Calculated properties

| compound | space group | functional | result |
|---|---|---|---|
| In2B5AlN8 | P3m1 | DFT (PBE) | N(E) within ~0.4 eV of EF 0.060 states/eV per atom |
| NbTa3C2 | Cm | WC | N(E) within ~0.4 eV of EF 0.332 states/eV per atom |
| AlScO3 | P63/mmc | mBJ | calculated minimum direct band gap 5.846 eV |
| ScLiO2 | P41212 | MACE-MPA-0 (machine-learned potential) | K0 53 GPa |